Calculated properties

[DFT-r2SCAN] Mg3Co4Ge3 (P4/mmm): largest site-resolved magnetic moment = 0.84 Bohr magnetons, saturation magnetization = 0.00 T, absolute value of the spin polarization at E_F = 0.00 %, FM stabilisation energy against the most favourable competing order = -10 meV per magnetic atom
[r²SCAN+rVV10] BaHfSe3 (Pnma): magnetic moment per atom = 0.0 μ_B/atom
[DFT-HSE06] VO (Pmmn): formation energy per atom = -2.5 eV per atom; vs measured: VO (Fm-3m): formation enthalpy = -100 kcal/mol (298 K)
[DFT-r2SCAN] CO2 (P4_2/mnm), (101) face: surface energy σ = 0.0 J/m²
[r²SCAN+rVV10] YBiHfO5 (P4mm): magnetic moment per atom = 0.0 μ_B/atom
[r²SCAN+rVV10] Bi2RuO5 (P1) (remark: the magnetic order is undecided): largest site-resolved magnetic moment = 1.04 Bohr magnetons, saturation magnetization = 0.05 T
[DFT-r2SCAN] Y2Mn3Se3Br6 (R3c): formation energy per atom = -1.5 eV per atom
[r²SCAN+U] YCuO3 (Pnma) (remark: not an altermagnet): current spin polarization along the optimal direction = 0.00 %, maximum altermagnetic spin splitting = 0.00 eV, average AM spin splitting = 0.000 eV
[DFT-r2SCAN] Ag3F8 (P2_1/c), (11-1) face: surface energy σ = 0.2 J/m²
[r²SCAN+rVV10] GaMoTe2 (P-1): calculated smallest direct gap = 0.14 eV
[DFT-r2SCAN] MgAl2Si2 (P4_2/nmc): magnetic moment per atom = 0.0 μ_B/atom
[DFT-r2SCAN] ordered Sr0.375Ca0.625MnO3 (Pm), (111) face: surface energy σ = 1.4 J/m²
[r²SCAN+rVV10] La2BiS5 (P21/c): ρ = 5.28 g/cc, E_hull (compound itself excluded from the hull) = 80 meV/atom, cohesive energy = 4.98 eV per atom
[DFT-r2SCAN] YCo (P6_3/mmc): formation energy per atom = -0.1 eV per atom
[DFT-r2SCAN] BaWCu2 (Pmmn): formation energy per atom = 0.1 eV per atom
[r²SCAN+rVV10] SnSb2Se3S (Pnma): formation energy per atom = -0.3 eV per atom